First-principles data

Compound	Symmetry	Case	Functional	Result
tetragonal Ti2SiO5	I4_1/amd, no. 141	-	r²SCAN	E_f -3.09 eV atom⁻¹
ZrPdAl	P-62m	-	r²SCAN	theoretical density 7.03 g/cc; energy above the lowest-energy combination of other phases -24 meV/atom; atomization energy per atom 5.26 eV atom⁻¹; Fermi-level density of states 0.30 per eV per atom
tetragonal Co2LuSi2	I4/mmm, no. 139	-	r²SCAN	theoretical density 8.34 g/cc; energy above the lowest-energy combination of other phases -92 meV/atom; atomization energy per atom 5.37 eV atom⁻¹; Fermi-level density of states 0.39 per eV per atom
orthorhombic cesium platinide	Pnma, no. 62	-	r²SCAN	magnetic moment 0.00 Bohr magnetons per atom
orthorhombic CrNiKF6	Imma, no. 74	-	r²SCAN+U+rVV10	E_f -2.81 eV atom⁻¹
cubic CrTlF3	Pm-3m, no. 221	-	r²SCAN	E_f -2.40 eV atom⁻¹
Tc2MnAs	Fm-3m	-	r²SCAN	magnetic moment 0.54 Bohr magnetons per atom
rhombohedral ScNa2RbF6	R3c, no. 161	-	r²SCAN	theoretical density 3.22 g/cc; energy above the lowest-energy combination of other phases 35 meV/atom; atomization energy per atom 4.74 eV atom⁻¹
monoclinic TcFeI6	Pm, no. 6	-	r²SCAN+rVV10	maximum spin polarization of the current over all directions 0.0 %; maximal altermagnetic spin-splitting energy 0.00 eV; average AM spin splitting 0.000 eV; energy of the lowest non-altermagnetic order relative to the lowest altermagnetic order -55.7 meV per magnetic atom
Na2AcCmPo4	R-3m	-	r²SCAN	site magnetic moment (max.) 6.89 μB; volume magnetization μ0M 0.00 T; energy change from FM to the most stable non-FM ordering -4 meV per magnetic atom
AuUSe	I4/mmm	-	GGA-PBE	site magnetic moment (max.) 2.43 μB; volume magnetization μ0M 0.51 T; magnitude of the spin polarisation P at the Fermi energy 86 %; energy change from FM to the most stable non-FM ordering 37 meV per magnetic atom
Li3Y2P3	R-3m	-	HSE	calculated min. direct gap 1.34 eV
orthorhombic arsenic pentachloride	Cmm2, no. 35	-	r²SCAN+D4	E_f -0.60 eV atom⁻¹
tetragonal FeNiOF3	P-42_1m, no. 113	-	r²SCAN+U	site magnetic moment (max.) 3.93 μB; volume magnetization μ0M 0.00 T; energy change from FM to the most stable non-FM ordering -107 meV per magnetic atom
HfIr2Sn2Sb	P-4m2	(103) surface	r²SCAN	surface formation energy 1.25 J/m^2
trigonal Bi3Tl2RbTe6	P-3m1, no. 164	-	r²SCAN+rVV10	E_f -0.47 eV atom⁻¹